DFT results

Formula; Symmetry; Method; Result
KCeAgTe4; Pmmn; HSE06; computed energy gap 0.00 eV
C5H11N2O5P; P-1; r²SCAN+rVV10; bulk modulus B0 22 GPa
La4Al3Sn; Pmm2; r2SCAN; total magnetic moment per atom 0.00 μ_B/atom
LaTeBr; Pnma; HSE06; "computed direct band gap 1.33 eV; computed Eg (with SOC) 1.10 eV; computed lowest direct bandgap including spin-orbit interaction 1.10 eV"
Ti2CN; P4/mmm; r2SCAN; "average partial charge on titanium by Bader partitioning 1.83 e; average partial charge on carbon by Bader partitioning -1.88 e; average partial charge on nitrogen by Bader partitioning -1.78 e"
C10H10N4O6Zn; P21/c; r²SCAN+rVV10; "valence-band hole effective mass at an angle of 3° to a 14 m₀; effective mass of holes in the b direction 35 m₀"
LiGdP4O12; C2/c; r²SCAN shifted to the HSE06 gap; "RI at 589 nm (along b) 1.57; n(589 nm) for E ⊥ bc 1.57; refractive index for 589 nm light polarised parallel to the c-axis 1.59"
Co3Pt; Pmmn; r2SCAN; "unscreened intraband plasma energy 5.48 eV; lowest principal unscreened plasma frequency 5.36 eV; localized surface plasmon resonance quality factor −ε1/ε2 at 633 nm 0.27; solar absorptance at zero transmittance 31 %; fraction of daylight transmitted by a 10-nm-thick film 12 %; hyperbolic spectral bandwidth Δ(ħω) 0.00 eV"